First-principles data

According to DFT (r2SCAN), monoclinic CaAu₂Sn₂ (C2/m) has a mean bond length at the Au site for 6-fold coordination of 2.810 Å.
At the DFT (r2SCAN) level, monoclinic AgAuAl₂ (Pm) (1 + 1 superlattice) shows a mean bond length at the Au site for 6-fold coordination of 2.655 Å and a mean bond length at the Ag site for 6-fold coordination of 2.717 Å.